RbLiMgSe2 (I-4m2) by MS2 (remark: doubtful: it includes the strain energy of another functional's geometry) -> formation energy -1.4 eV/atom
MgTe₄Zn₃ (No. 38) by GGA-PBEsol -> formation energy -0.5 eV/atom